HSE06 run on Pt2Te3 in R-3c finished: density of states within about 0.4 eV of the Fermi level = 0.396 states/eV per atom
r2SCAN run on Ba2CaReO6 in I4/m, (100) slab, 8.8-Å-thick slab finished: work function = 2.77 eV
PBEsol run on CoSi4 in P3_121, neutral Si vacancy (site 3 of 3), 30-atom supercell (remark: doubtful: the average over energy may be far from the value at the Fermi level itself, and can even change the other way) finished: density of states within about 0.4 eV of the Fermi level = 0.280 states/eV per atom
rev-vdW-DF2 run on Au3Cu2Zn3 in P-62m, Pd substitutional on Au, sublattice concentration 1/9 finished: density of states within about 0.4 eV of the Fermi level = 0.312 states/eV per atom